Computed values

| Formula | Space group | System | Theory | Remark | Result |
|---|---|---|---|---|---|
| InGaPAs | #156 | - | DFT-PBEsol | doubtful: the gap is so narrow that the bands may be crossed or inverted | calculated min. direct gap 0.016 eV |
| Y3CuPd2In3 | #174 | - | PET-MAD-S 1.6 (machine-learned potential) | - | shear modulus (VRH average) 33.45 GPa; VRH-averaged elastic modulus E 87.91 GPa; maximum zone-centre phonon frequency ω_max of the modelled cell 167.2 cm^-1; formation energy referenced to the P-62m phases of YCuIn and YPdIn 5.732 meV/atom; Poisson's ratio from the Hill-averaged bulk and shear moduli 0.314; longitudinal wave speed cL in a polycrystal 4.034 km/s |
| Ba2AlSi | #38 | - | DFT-PBEsol | - | formation energy -0.3 eV atom⁻¹ |
| BaAs2 | #11 | with the lattice vectors of CaAs2 | SCAN | doubtful: a control may not isolate what it is meant to, or may not be quite as described | D(E) averaged from about 0.2 eV below to about 0.2 eV above EF 0.144 states/eV per atom |